Calculated properties

Calculations on cubic Mo₃W (space group Fm3̄m) with r²SCAN yield an average linear thermal expansion coefficient at 1000 K of 5.2 ppm/°C and an average linear thermal expansion coefficient at 1300 K of 5.2 ppm/°C.

Calculations on hexagonal Al₉Mn₃Si (space group P6₃/mmc) with r²SCAN yield an average linear thermal expansion coefficient at 100 K of 5.3 ppm/°C, an average linear thermal expansion coefficient at 200 K of 10.3 ppm/°C, an average linear thermal expansion coefficient at room temperature of 11.9 ppm/°C, an average linear thermal expansion coefficient at 400 K of 12.6 ppm/°C, an average linear thermal expansion coefficient at 500 K of 12.9 ppm/°C and an average linear thermal expansion coefficient at 700 K of 13.2 ppm/°C.

Calculations on Co2AlSi2 (space group P-3m1) with r²SCAN yield an average linear thermal expansion coefficient at 100 K of 3.7 ppm/°C, an average linear thermal expansion coefficient at 200 K of 7.8 ppm/°C, an average linear thermal expansion coefficient at room temperature of 9.3 ppm/°C, an average linear thermal expansion coefficient at 400 K of 10.0 ppm/°C, an average linear thermal expansion coefficient at 500 K of 10.3 ppm/°C and an average linear thermal expansion coefficient at 700 K of 10.7 ppm/°C.

With r²SCAN, we obtain for tetragonal B₃Mn₅ (space group I4/mcm) an average linear thermal expansion coefficient at 100 K of 3.6 ppm/°C, an average linear thermal expansion coefficient at 200 K of 7.9 ppm/°C, an average linear thermal expansion coefficient at room temperature of 10.1 ppm/°C, an average linear thermal expansion coefficient at 400 K of 11.1 ppm/°C, an average linear thermal expansion coefficient at 500 K of 11.8 ppm/°C and an average linear thermal expansion coefficient at 700 K of 12.4 ppm/°C.